DFT results

Calculations on AgCu2 in P63/mmc with HSE06 hybrid DFT yield a lowest optical-branch frequency at the BZ center (negative for an imaginary mode) of 44.67 cm-1.
Measurements on unstrained Y2O3 (Ia-3) find an electronic permittivity of 3.7 (from n squared). Measurements on unstrained Y2O3 (bixbyite, Ia-3) find a refractive index of 1.91 (at 589 nm). Calculations on A-type Y2O3 in P-3m1 (+3.6% shear strain between [0001] and [11-20]) with r2SCAN+D3(BJ) yield a lowest optical-branch frequency at the BZ center (negative for an imaginary mode) of 141.7 cm-1, an average ε$_∞$ of 4.120 and a zero-frequency electronic refractive index (directional average) of 2.030.
With DFT (PBEsol), we obtain for W2IrPt in Cmmm a lowest optical-branch frequency at the BZ center (negative for an imaginary mode) of 82.76 cm-1, a λ$_e$-ph of 0.504 and an electron mean free path (EMFP) at room temperature of 8.204 nm.
Calculations on Cd$_3$Zn$_2$Te$_5$ in R3m (-1.5% uniaxial strain along [11-20]) with HSE06 hybrid DFT yield a lowest optical-branch frequency at the BZ center (negative for an imaginary mode) of 23.36 cm-1.
Calculations on RhSn$_2$ in I4/mcm with DFT (PBEsol) yield a lowest optical-branch frequency at the BZ center (negative for an imaginary mode) of 92.96 cm-1.
Calculations on Bi$_4$As$_2$S$_3$ in P-3m1 with DFT-LDA yield a lowest optical-branch frequency at the BZ center (negative for an imaginary mode) of 24.46 cm-1.
Calculations on MgZr$_2$Au$_3$ in P4/mmm (on the lattice of MgTi2Au3) with HSE06 hybrid DFT yield a lowest optical-branch frequency at the BZ center (negative for an imaginary mode) of 71.40 cm-1.
Calculations on GePb$_2$Te$_3$ in P-3m1 (at 6 GPa) with CAM-B3LYP yield a lowest optical-branch frequency at the BZ center (negative for an imaginary mode) of -76.93 cm-1.
Calculations on Al$_4$NP$_2$As in P-4m2 with DFT (PBEsol) yield a lowest optical-branch frequency at the BZ center (negative for an imaginary mode) of 81.97 cm-1.
Calculations on BaGeAs$_2$O$_8$ in C2/m with DFT (PBEsol) yield a lowest optical-branch frequency at the BZ center (negative for an imaginary mode) of 53.60 cm-1.
Calculations on YInO3 in Pnma (-0.8% biaxial strain in the (010) plane) with DFT (PBEsol) yield a lowest optical-branch frequency at the BZ center (negative for an imaginary mode) of 52.74 cm-1, an average ε$_∞$ of 4.643 and a zero-frequency electronic refractive index (directional average) of 2.155.
With DFT (PBEsol), we obtain for BaPtGa in P4/nmm a lowest optical-branch frequency at the BZ center (negative for an imaginary mode) of -33.12 cm-1.